Calculations on AlSb (F-43m) with Zn on 6.25% of the Al sites (1.1×10²¹ cm⁻³) (periodic array of neutral dopants, at the undoped r2SCAN+rVV10 lattice, no spin-orbit coupling) with LAK on r2SCAN geometries (remark: not checked against measurements) yield a p/NA of 1.